DFT results

We ran isotropic Eliashberg theory in r²SCAN on GeP3 [R-3m] (spin-orbit: if heavy) and found that its superconducting temperature by isotropic Eliashberg theory is 0.2 K.